Computed values

Compound; Case; Method; Remark; Result
H–O bond scission of OH* to H* + O* over Mo(111); -; RPBE//rev-vdW-DF2; -; transition-state energy relative to the adsorbed reactant 1.01 eV
loss of one H atom from adsorbed CHC to the Ru(0001) surface, leaving C2* and H*, at a nitrogen precoverage of 5.9 atoms per nm²; A = 1.02 nm²; rev-vdW-DF2; "this method missed its lab check on clean surfaces' barriers; the layer rearranges into a higher form than its reference, and a lower one may exist"; "transition-state energy relative to the adsorbed reactant 1.76 eV; activation barrier for the back reaction starting from separately adsorbed products 1.08 eV; change in apparent activation energy relative to the clean surface, both measured from the gas phase 1.31 eV"